Simulation summary

m-HfO2, (Nb(Hf) + Si(Hf)) complex, charge -2, spin 1/2, about C1 symmetry, nucleus: Si with 3 O at 1.65 to 1.70 Å, part of the defect, 3.71 Å from the atom with the most spin
functional: PBEsol on HSE06 geometries
remark: may be spin-contaminated
net unpaired spin inside the atomic Voronoi polyhedron: -0.523 electrons

4H-SiC, (Sc(Si) + Sc(Si)) complex, 4H polytype, charge -1, spin 1/2, on the quasi-cubic site of Si and the quasi-cubic site of Si, about C1 symmetry, nucleus: Si with 4 C at 1.81 to 1.89 Å, 1.81 Å from the atom with the most spin, mean of 2 alike
functional: HSE06
net unpaired spin inside the atomic Voronoi polyhedron: 0.002 electrons
site-projected net spin of s character (PAW sphere): -0.003 electrons
p contribution to the site's PAW-sphere spin magnetisation: -0.009 electrons
integrated d spin density inside the atomic PAW sphere: 0.011 electrons